We ran r2SCAN on tetragonal lanthanum osmium silicide LaOsSi3 [I4mm, tetragonal] (-1% biaxial strain in the (001) plane) (remark: without LO-TO splitting) and found that its ω_max(Γ) is 399 cm^-1.

When AcInSe2 [P21/m] is calculated with PBEsol (remark: without LO-TO splitting), the ω_max(Γ) is 182 cm^-1.